According to DFT (r2SCAN), Cd2Be4S3Se3 (P3m1) has an electron band mass of 0.31 m₀.
At the HSE12s+SOC level, Li₂GeSe₃ (Imm2, orthorhombic) shows an electron band mass of 0.34 m₀.
According to DFT (PBEsol), BaTiP₂O₈ (P3̄m1, trigonal) has an electron band mass of 1.10 m₀.
At the DFT (PBEsol) level, silver thallium gallium fluoride (AgTl₂GaF₆) (P3̄m1, trigonal) shows an electron band mass of 0.67 m₀.
According to DFT (r2SCAN), Cd3Hg2STe4 (R3m) (remark: doubtful: the gap is so narrow that the bands may be inverted) has an electron band mass of 0.03 m₀.
At the DFT (PBEsol) level, InGaBP₃ (P3m1, trigonal) (remark: doubtful: the gap is so narrow that the bands may be inverted) shows an electron band mass of 0.14 m₀.
According to AM05, Au₂Ga₂SSe₃ (C2, monoclinic) has an electron band mass of 0.11 m₀.
At the DFT (r2SCAN) level, sodium nickel palladium selenide (Na₂NiPd₂Se₄) (Fmmm, orthorhombic) shows an electron band mass of 0.41 m₀.
At the DFT (PBEsol) level, Bi₂S₂Se (Immm, orthorhombic) (remark: doubtful) shows an electron band mass of 0.16 m₀.
According to DFT (PBEsol), zinc molybdenum oxide (ZnMoO₄) (P2₁/c, monoclinic) has an electron band mass of 2.77 m₀.
At the GLLB-SC level, the Ba-Sr-Sn compound BaSrSn (F4̄3m, cubic) shows an electron band mass of 0.86 m₀.
At the HISS level, In₆P₂As₃Sb (P4̄m2, tetragonal) shows an electron band mass of 0.06 m₀.